First-principles data

When the point defect v_Cu in triclinic InZn₃CuS₅ (P1) (site 1a at 0 0 0) is calculated with DD-RSH-CAM, the (1-/0) CTL above the VBM is 1.21 eV and the (1-/0) CTL below the CBM is 1.68 eV.

When C on O's site in CaB4O7 (Pmn21) (site 4b at 0.23 0.86 0.66) is calculated with HSE06 (remark: further charges may be stable), the (2+/4+) CTL above the VBM is 1.76 eV, the (2+/4+) CTL below the CBM is 6.83 eV, the (1+/2+) CTL above the VBM is 2.09 eV, the (1+/2+) CTL below the CBM is 6.50 eV, the (0/1+) CTL above the VBM is 2.11 eV and the (0/1+) CTL below the CBM is 6.48 eV.

When the point defect Mg_Cu in monoclinic SnCdCu₂Se₂S₂ (C2) is calculated with r2SCAN with HSE06 band edges, the (0/1+) CTL above the VBM is 0.85 eV and the (0/1+) CTL below the CBM is 0.01 eV.

When the point defect v_Sn in tetragonal ordered MgSn₀.₅Si₀.₅P₂ (I4̄) is calculated with r2SCAN with HSE06 band edges (remark: further charges may be stable), the (1+/2+) CTL above the VBM is 1.00 eV, the (1+/2+) CTL below the CBM is 1.34 eV, the (0/1+) CTL above the VBM is 1.09 eV, the (0/1+) CTL below the CBM is 1.25 eV, the (3-/0) CTL above the VBM is 2.08 eV and the (3-/0) CTL below the CBM is 0.26 eV.

We ran r2SCAN with HSE06 band edges on the point defect Mg_La in scheelite-type LaAsO₄ and found that its (1-/0) CTL above the VBM is 1.42 eV and its (1-/0) CTL below the CBM is 4.86 eV.

We ran r2SCAN with HSE06 band edges on the point defect Scᵢ in monoclinic Sc₂SrF₈ (C2/m) and found that its (2+/3+) CTL above the VBM is 5.99 eV, its (2+/3+) CTL below the CBM is 2.11 eV, its (1+/2+) CTL above the VBM is 6.93 eV, its (1+/2+) CTL below the CBM is 1.17 eV, its (0/1+) CTL above the VBM is 7.13 eV and its (0/1+) CTL below the CBM is 0.97 eV.

When the point defect N_O in orthorhombic Ti₂BaO₅ (Pnma) (site 4c at 0.33 0.25 0.07) is calculated with r2SCAN with HSE06 band edges (remark: further charges may be stable), the (1+/3+) CTL above the VBM is 1.61 eV, the (1+/3+) CTL below the CBM is 2.93 eV, the (0/1+) CTL above the VBM is 1.81 eV, the (0/1+) CTL below the CBM is 2.72 eV, the (1-/0) CTL above the VBM is 1.99 eV and the (1-/0) CTL below the CBM is 2.54 eV.

We ran HSE06 on the point defect v_S in monoclinic La₃ONS₂ (C2/m) (site 4i at 0.37 0 0.52) (remark: further charges may be stable) and found that its (1+/2+) CTL above the VBM is 1.73 eV, its (1+/2+) CTL below the CBM is 1.20 eV, its (0/1+) CTL above the VBM is 2.64 eV and its (0/1+) CTL below the CBM is 0.28 eV.

We ran r2SCAN with HSE06 band edges on the point defect Mg_Y in rhombohedral Y₂C₃N₆ (R3̄c) (remark: further charges may be stable) and found that its (1-/0) CTL above the VBM is 1.26 eV and its (1-/0) CTL below the CBM is 3.96 eV.

We ran r2SCAN on the C_O-Ge_In complex in cubic In₂O₃ (remark: the host may rearrange around C_O–Ge_In(+5); C_O–Ge_In(+5) may not be converged) and found that its (3+/5+) CTL above the VBM is 0.66 eV.

When Pb on Bi's site in BiNbO4 (P-1) (site 2i at 0.27 0.12 0.63) is calculated with HSE06, the (1-/1+) CTL above the VBM is 0.90 eV and the (1-/1+) CTL below the CBM is 2.94 eV.

We ran r2SCAN with HSE06 band edges on Al on Zn's site in stannite Cu2ZnSiS4 (I-42m) and found that its (0/1+) CTL above the VBM is 2.29 eV, its (0/1+) CTL below the CBM is 0.25 eV, its (1-/0) CTL above the VBM is 2.42 eV and its (1-/0) CTL below the CBM is 0.12 eV.